* Ag37Bi2(10-10) surface (space group P-3, trigonal), slab: large: learned potential, on a structure that it relaxed and DFT didn't MLIP adsorption energy of S (MLIP-relaxed structure, no DFT relaxation) -0.84 eV
* YAlTe(0001) surface (space group P-3m1, trigonal), slab: large: learned potential, on a structure that it relaxed and DFT didn't MLIP adsorption energy of S (MLIP-relaxed structure, no DFT relaxation) -0.80 eV, E_ads(H) − E_ads(S) from an MLIP (MLIP-relaxed structure, no DFT relaxation) 0.57 eV